MgZnS2 [P-4m2], temperature: 300
functional: DFT (r2SCAN)
c-axis lattice thermal conductivity at 300 K from the Boltzmann transport equation with r2SCAN: 15.11 W/(m·K)

tetragonal zinc beryllium sulfide ZnBeS2 [P-4m2], temperature: 300, grain: 20
functional: DFT (r2SCAN)
c-axis lattice thermal conductivity at 300 K from the Boltzmann transport equation with r2SCAN: 20.79 W/(m·K)

tetragonal beryllium platinum sulfide BePtS2 [P-4m2], temperature: 300
functional: DFT (r2SCAN)
c-axis lattice thermal conductivity at 300 K from the Boltzmann transport equation with r2SCAN: 17.09 W/(m·K)

3R-silver aluminate, temperature: 300
functional: DFT (r2SCAN)
c-axis lattice thermal conductivity at 300 K from the Boltzmann transport equation with r2SCAN: 37.98 W/(m·K)

LaAcAl2O6 [Fm-3m], temperature: 300
functional: DFT (r2SCAN)
c-axis lattice thermal conductivity at 300 K from the Boltzmann transport equation with r2SCAN: 8.87 W/(m·K)

tetragonal lutetium protactinium oxide LuPaO4 [P4/mmm], temperature: 300
functional: DFT (r2SCAN)
c-axis lattice thermal conductivity at 300 K from the Boltzmann transport equation with r2SCAN: 9.56 W/(m·K)

orthorhombic thallium copper zirconium sulfide TlCuZrS3 [Cmcm], temperature: 300
functional: DFT (r2SCAN)
c-axis lattice thermal conductivity at 300 K from the Boltzmann transport equation with r2SCAN: 1.98 W/(m·K)

orthorhombic ordered Mg0.5Zn0.5F2 [Cmmm], temperature: 300
functional: DFT (r2SCAN)
c-axis lattice thermal conductivity at 300 K from the Boltzmann transport equation with r2SCAN: 14.37 W/(m·K)

GaGeCN [P3m1], temperature: 300
functional: DFT (r2SCAN)
c-axis lattice thermal conductivity at 300 K from the Boltzmann transport equation with r2SCAN: 163.11 W/(m·K)

monoclinic BiCd2SbI4 [P2/m], temperature: 300
functional: r2SCAN+rVV10
c-axis lattice thermal conductivity at 300 K from the Boltzmann transport equation with r2SCAN: 0.28 W/(m·K)

LaScSe3 [Pnma], temperature: 300
functional: DFT (r2SCAN)
c-axis lattice thermal conductivity at 300 K from the Boltzmann transport equation with r2SCAN: 1.36 W/(m·K)

orthorhombic Be5O4F2 [Amm2], temperature: 300
functional: DFT (r2SCAN)
c-axis lattice thermal conductivity at 300 K from the Boltzmann transport equation with r2SCAN: 33.33 W/(m·K)